{"compound": "Ca4Mg3H14", "space_group": "P31m", "system": "neutral Mg vacancy, 63-atom cell, from the pure elements", "method": "DFT (LDA)", "remark": "doubtful: it includes the strain energy of another functional's geometry", "ΔE_f [eV]": 1.8}